* Cs$_3$BAs$_2$ (C2/c), hole-type charge carriers: HSE06 + spin-orbit coupling S at carrier concentration 1e+18 cm⁻³ and T = 600 K 745 μV K⁻¹, S at carrier concentration 1e+19 cm⁻³ and T = 600 K 547 μV K⁻¹, S at carrier concentration 1e+20 cm⁻³ and T = 600 K 348 μV K⁻¹, S at carrier concentration 1e+21 cm⁻³ and T = 600 K 151 μV K⁻¹
* SrHfO3 (Cmcm), holes: HSE06 + spin-orbit coupling S at carrier concentration 1e+18 cm⁻³ and T = 300 K 684 μV K⁻¹, S at carrier concentration 1e+19 cm⁻³ and T = 300 K 486 μV K⁻¹, S at carrier concentration 1e+20 cm⁻³ and T = 300 K 293 μV K⁻¹, S at carrier concentration 1e+21 cm⁻³ and T = 300 K 135 μV K⁻¹